pristine Mo(110), reaction thiophene → C4H4S* (with its ring open), in-plane cell area 1.12 nm²; optB88-vdW//r2SCAN+rVV10 (remark: not checked against measurements); reaction energy from the separated reactants to the adsorbed products: -3.93 eV
scission of a ring bond in cyclo[CCHCHCHCH]*, yielding CHCHCHCHC*, on W(110); rev-vdW-DF2 (remark: not checked against measurements); reaction energy E_rxn, non-interacting separate adsorbates: -1.03 eV
H2(ads) → 2 H(ads) on Rh(211) with 15.0 preadsorbed H atoms per nm², slab cell with a surface area of 1.07 nm²; rev-vdW-DF2 (remark: not checked against measurements; a pose with a barely broken bond is lower; an adsorbed state may be short-lived; only a state on top of the layer, and a chemisorbed one may have been missed; it may split as it lands); reaction energy E_rxn, non-interacting separate adsorbates: -0.67 eV
cyclo[C(C(C)(CH3))CHCHC(CH2)CHCH]_ad + O_ad → cyclo[C(C(C)(CH2))CHCHC(CH2)CHCH]_ad + OH_ad on the (0001) surface of Ru; optB88-vdW//rev-vdW-DF2 (remark: not checked against measurements); reaction energy E_rxn, non-interacting separate adsorbates: 0.81 eV